First-principles data

wurtzite GaN in P63mc, hexagonal, Re_{Ga} defect, charge +3, spin 1/2, about Cs symmetry, nucleus: Ga with 4 N at 1.91 to 2.09 Å, 3.29 Å from the atom with the most spin
functional: PBEsol on HSE06 geometries
⁶⁹Ga nuclear quadrupole coupling eQV_zz/h: 47.1 MHz
net unpaired spin inside the atomic Voronoi polyhedron: 0.003 electrons

bixbyite In2O3, Mo_{In}–O_{i} pair, charge +1, C1 symmetry, local vibrational mode: the 5th highest of 6, mostly of atoms other than the defect's O
functional: r2SCAN meta-GGA
remark: may lie within the host's longitudinal optical band
modal KE fraction (O neighbor, 2.50 Å from defect O): 0.24
mode KE fraction on one nearby O: 0.20
modal KE fraction (O neighbor, 2.31 Å from defect O): 0.07
KE(defect O)/KE(mode): 0.07
modal KE fraction (O neighbor, 2.58 Å from defect O): 0.02

gas-phase ligand exchange Rh(acac)(cod) + SiCl4 → Rh(cod)Cl + SiCl3OC(CH3)(CHC(CH3)(O)), acac: acetylacetonate, cod: 1,5-cyclooctadiene
functional: ωB97M-V//ωB97X-D3(BJ)
remark: not checked against measurements
H(TS) − ΣH(isolated starting reactants) at 298 K for step 1 of 2 on the singlet path: 35.7 kJ/mol

H-covered Si(001)-2×1, strained by −1.5% in its plane, neutral S atom on Si's site, 2.29 nm² cell
functional: rev-vdW-DF2//r2SCAN+rVV10
remark: r2SCAN+rVV10 missed its lab check
segregation energy from layer 9 to layer 3 (between dimer rows), negative if favorable: 0.17 eV
energy of the atom in the fourth layer between the dimer rows relative to the ninth layer: 0.05 eV
segregation energy from the ninth to the fourth atomic layer (under a dimer row), negative if favourable: 0.06 eV
energy change on moving the atom from the ninth to the sixth layer: 0.00 eV
E_seg (layer 9 → layer 1), with that site's H released as ½ H2(g), negative if favorable: -1.10 eV

the aqueous cleavage of the In-As bond of In(OH)2(H2O)-AsH2 (a cluster model of InAs) by water, no further explicit waters, etchant at 1 mol/L, hydrolysis
functional: ωB97M-V/SMD//B3LYP-D4
remark: this method missed its lab check; in ωB97M-V/SMD it lies below a neighboring minimum, so is no barrier from that side; includes the metal's uptake of water; the metal may hold too few waters
Gibbs energy of the In–As cleavage transition state (TS2) at 25 °C measured from the reactants at infinite separation: 64.0 kJ/mol

an α-In2Se3-type monolayer of AlGaS2Se (S-Al-Se-Ga-S from the bottom), relaxed from a polar start, fourfold metal below and sixfold above
functional: HSE06 on r2SCAN+rVV10 geometries
remark: not checked against measurements; another form is lower than the polar one
computed bandgap: 1.78 eV

Al on Si's site near the interface of SiO2 on the polar faces of Al0.25Ga0.75N, 2.4 Å into the amorphous SiO2 from interface 1, the metal face, (0001), of Al0.25Ga0.75N against SiO2, at a site bonded to 4 O
functional: HSE06 hybrid DFT
remark: one site in one model; this method missed its lab check
defect transition level above the valence band of Al0.25Ga0.75N for charge 0 → -1, without lattice relaxation after the transition: 1.72 eV
lattice relaxation energy following the vertical 0 → -1 transition: 1.45 eV
mass-weighted atomic displacement on charge capture or emission, ΔQ (0/-1): 3.6 amu^½ Å

wurtzite AlN in P63mc, hexagonal, O_{N}–Si_{Al} pair, charge +1, spin 1/2, about Cs symmetry, nucleus: Al with 1 O at 1.82 Å and 3 N at 1.86 to 1.89 Å, 3.35 Å from the atom with the most spin, mean of 2 alike
functional: r2SCAN on HSE06 geometries
remark: this charge is never the stable one; the isotropic part lacks core polarization
isotropic hyperfine parameter a for ²⁷Al: -4.02 MHz
²⁷Al dipolar hyperfine coupling b (A∥ = a_iso + 2b): 0.77 MHz

diamond cubic Si in Fd-3m, Cd on Si's site, net spin 1 μB at charge -1 and 0 μB at charge -2
functional: HSE06 hybrid DFT
remark: such energies were too low in their lab check
vertical emission energy for radiative capture of an electron by the defect in charge state -1: 0.19 eV
vertical defect-to-conduction-band transition energy, initial charge -2: 0.45 eV
vertical emission energy for radiative capture of a hole by the defect in charge state -2: 0.69 eV
vertical photoionization energy for hole emission from charge state -1: 0.95 eV

Cl at the coincidence interface of Ru(0001) with Ti(0001), substituting on the most open Ru site, one solute atom per 1.01 nm², matched at 16:13 surface cells, rotated by 13.9°, Ti strained by 2.2% and 2.2%
functional: r2SCAN meta-GGA
remark: not checked against measurements; an idealized interface, with no sites tried inside the Ti; a lower structure may exist; a lower, rearranged form isn't counted
energy of the segregated solute minus that of the solute on a substitutional site in bulk Ru: -1.82 eV

zinc-blende InP, B_{P} defect, neutral defect with 2 unpaired electrons
functional: r2SCAN + T-matrix and Boltzmann transport
remark: this method missed its lab check; leaves out scattering by the defect's spin or reorientation; rough, as its electronic state depends on the k-points; sensitive to a small gap between the defect's levels
defect concentration for a 10% reduction in lattice thermal conductivity at 300 K: 1.5e+18 cm⁻³
defect concentration for a 50% reduction in lattice thermal conductivity at 300 K: 2.3e+19 cm⁻³

Re in P63/mmc, hexagonal, free-standing (10-11) nanofilm (thickness 1.05 nm), 10-atomic-layer slab, Re-terminated on both sides with an unrelaxed first interlayer spacing of 0.35 Å
functional: r2SCAN meta-GGA
geometry-optimised interlayer separation (layers 1 and 2 from the top): 0.312 Å
geometry-optimised interlayer separation (layers 2 and 3 from the top): 1.754 Å
geometry-optimised interlayer separation (layers 3 and 4 from the top): 0.251 Å